Calculated properties

## monoclinic AlGaTe3 [Cc]
DFT-PBEsol results
lowest optical-branch frequency at the BZ center (negative for an imaginary mode): 29.89 1/cm

## tetragonal KAlS2 [I-42d]
DFT-HSE06 results
computed minimum vertical band gap: 4.823 eV

## Al2In2GaN5 [R-3m]
DFT-r2SCAN results
lowest optical-branch frequency at the BZ center (negative for an imaginary mode): 88.95 1/cm
direction-averaged optical dielectric constant: 6.761
static refractive index n(0) averaged over directions: 2.600
optical birefringence (extraordinary minus ordinary): 0.064

## HfCoZn [Cmcm], -0.75% uniaxial strain along [100]
DFT-r2SCAN results
lattice parameter a: 3.954 angstrom
cell parameter along the b axis: 8.903 angstrom
lattice constant c: 5.037 angstrom
density ρ: 11.34 g/cm3
average nearest-neighbor distance ⟨dNN⟩: 2.541 angstrom
shortest center-to-vertex distance in the Zn coordination polyhedron: 2.497 angstrom

## monoclinic ordered Cs1.5Rb1.5AuBr2 [C2/m]
TASK results
computed band gap Eg: 5.30 eV

## D019 WCo3 [P6_3/mmc], -3% biaxial strain in the (0001) plane, other dimensions held
DFT-r2SCAN results
remark: without LO-TO splitting
highest phonon wavenumber at q = 0 (without LO–TO splitting): 343 1/cm

## monoclinic ordered AlP0.5As0.5 [P2_1/m]
GW (G₀W₀@PBEsol) results
computed band gap Eg: 0.84 eV

## BaPbSO6 [P312]
DFT (LDA) results
elastic modulus C13: 58.65 GPa
elastic modulus C33: 119.5 GPa
elastic modulus C44: 37.92 GPa
VRH Poisson's ratio: 0.339
longitudinal acoustic velocity (polycrystalline average): 4.994 km s⁻¹
transverse wave speed cT in a polycrystalline solid: 2.462 km s⁻¹

## rhombohedral Sn3S2SeTe3 [R3]
r2SCAN+rVV10 results
density of electronic states g(E) within roughly 0.2 eV on either side of the Fermi level: 0.197 states/eV per atom
GH: 13.40 GPa
Young's modulus E in the Hill approximation: 34.90 GPa
elastic modulus C11: 77.34 GPa
elastic modulus C12: 33.12 GPa
elastic modulus C13: 15.84 GPa

## rhombohedral K3WO3F3 [R3]
CHGNet 0.3.0 (machine-learned potential) results
GH: 10.59 GPa
Young's modulus E in the Hill approximation: 27.73 GPa
elastic modulus C11: 46.92 GPa
elastic modulus C12: 23.59 GPa
elastic modulus C13: 18.98 GPa
elastic modulus C33: 22.70 GPa

## tetragonal Al4NPAs2 [P-42m]
DFT-r2SCAN results
lowest optical-branch frequency at the BZ center (negative for an imaginary mode): 118.8 1/cm

## orthorhombic TaWN2 [Pmn2_1]
DFT-r2SCAN results
cell volume per atom: 12.3 Å³/atom

## tetragonal CoAg2Cu [P4/mmm]
SevenNet-0 (machine-learned potential) results
elastic modulus C44: 29.24 GPa
VRH Poisson's ratio: 0.378
longitudinal acoustic velocity (polycrystalline average): 3.757 km s⁻¹
transverse wave speed cT in a polycrystalline solid: 1.665 km s⁻¹
elastic Debye temperature θD: 228.2 K

## tetragonal ordered W2.5Mo0.5Si [P-4m2]
PET-MAD-S 1.6 (machine-learned potential) results
cell volume per atom: 14.8 Å³/atom

## trigonal SrCa2As2 [P-3m1], +2.4% biaxial strain in the (0001) plane
DFT-PBEsol results
lowest optical-branch frequency at the BZ center (negative for an imaginary mode): 97.78 1/cm
direction-averaged optical dielectric constant: 7.732
static refractive index n(0) averaged over directions: 2.781
optical birefringence (extraordinary minus ordinary): 0.133

## orthorhombic In2Al2NP3 [Amm2], -4.5% biaxial strain in the (001) plane
MACE-MPA-0+D3(BJ) (machine-learned potential) results
lowest optical-branch frequency at the BZ center (negative for an imaginary mode): 43.79 1/cm